Computed values

crystal	space group	case	method	remark	result
a free-standing (101) film of 6 cation layers cut from anatase (I41/amd) TiO2	-	2×1 cell, bare, doped with 1 Ba for Ti and 1 O vacancy per 39 Å² cell, dopants in the outermost cation layer	LDA on r2SCAN+rVV10 geometries	the same calculation in r2SCAN+rVV10 missed its lab check	Ba segregation energy, middle-of-film reference, negative if energetically favored -1.517 eV per Ba
reaction Pt(PF3)2* → Pt(PF3)* + PF3* on Si-terminated PtSi(011) (axes b < a < c) precovered with 10.1 Si per nm²	-	A = 1.58 nm²	harmonic transition-state theory on RPBE//rev-vdW-DF2	-	200 °C forward rate constant, log10(k/s⁻¹) 8.8; 300 °C forward rate constant, log10(k/s⁻¹) 9.6; 400 °C forward rate constant, log10(k/s⁻¹) 10.2; log₁₀(k_−1/s⁻¹), reverse step, per site with θ = 1 for each reacting adsorbate, T = 300 °C 11.0
zinc-blende SiGe	F-43m	Ag on Si's site, an ordered alloy, net spin 2 μB at charge -1 and 1 μB at charge -2	DD-r2SCAN	the spin is unsure; the carrier changes its orbital on the way; from an extrapolated curve; such barriers missed their lab check, and real ones can be far lower	classical electron-capture energy barrier from the crossing of the configuration-coordinate curves, initial charge -1 0.09 eV; height of the crossing point above the initial-state minimum in the configuration coordinate diagram, hole capture at q = -2 1.72 eV
aqueous [TiO(C6H5O3)(OH)3]²⁻ ion	-	distorted octahedral, singlet, ligand bound by 1 carbonyl O and 1 phenolic O; ligand, in any protonation state: maltolate	ωB97M-V/SMD//B3LYP-D4 with no outer waters	-	IAO net charge q(Ti) 1.34 e; intrinsic atomic orbital charge on the maltolate ligand -0.64 e; IAO group charge averaged over the hydroxide ligands -0.61 e; IAO charge on the oxo ligand -0.86 e; maximum hydrogen IAO charge 0.365 e
the reaction Si2Cl6* → 2 SiCl3* on Si-terminated CoSi2(111) precovered with 5.4 Co per nm²	-	1.12 nm² cell	rev-vdW-DF2	this method missed its lab check on clean surfaces' barriers; the path may rise further; only an estimate, as no saddle converged	activation energy from the adsorbed reactant 0.09 eV; transition-state level on the energy profile, with the gas-phase reactant as zero -1.07 eV
the reaction Ni(CH2CHCH2)* → Ni(CH2CHCH)* + H* on Al/Ni-terminated NiAl(110) precovered with 6.4 Al(CH3) per nm²	-	0.94 nm² cell	RPBE//rev-vdW-DF2	the layer rearranges into a higher form than its reference, and a lower one may exist; it binds differently on the clean surface	ΔEa,app (covered − clean), with gas-phase reference states 0.91 eV
orthorhombic Hf0.5Zr0.5O2(100) slab supported on non-crystalline SiO2	-	O atom (bonded to 2 Hf at 2.06 to 2.59 Å and 2 Zr at 2.07 to 2.15 Å; 2.8 Å from the defect's centre; 2.9 Å into the orthorhombic Hf0.5Zr0.5O2 from the interface) at an O vacancy (charge +1; spin moment 1 μB; 4.5 Å into the orthorhombic Hf0.5Zr0.5O2 from the interface) in a stack	PBEsol ΔSCF on HSE06 geometries	atoms' shifts narrowly missed their lab check; one small model of the interface; the alloy is an ordered stand-in	O 1s shift, initial-state part, relative to the mean line inside the defect-free orthorhombic Hf0.5Zr0.5O2 0.29 eV; O 1s core-level shift due to final-state effects, taking as reference the mean line inside the defect-free orthorhombic Hf0.5Zr0.5O2 film 0.02 eV
aqueous cleavage of the Si-O bond of SiF-O at a corner of the cube Si8O12, whose other corners bear H (a cluster model of SiO2) by HF2⁻	-	associative attack at 1 molar etchant, with 3 more water molecules included explicitly	ωB97M-V/C-PCM//B3LYP-D4	this method missed its lab check	Gibbs free energy of association of the separated reactants into the reactant complex at 25 °C 36.9 kJ/mol; activation free energy from the separated reactants to the first transition state (Si–F bond formation) at 25 °C 49.4 kJ/mol; Gibbs free energy of the first intermediate (adduct) relative to the separated reactants at 25 °C 26.5 kJ/mol; ΔG‡ of TS2 (Si–F bond making with H transfer, 25 °C) measured from the separated reactants 49.1 kJ/mol; Gibbs free energy of the second intermediate (adduct) relative to the separated reactants at 25 °C 39.6 kJ/mol; relative Gibbs energy of intermediate 3 (adduct, 25 °C, separated reactants = 0) 20.8 kJ/mol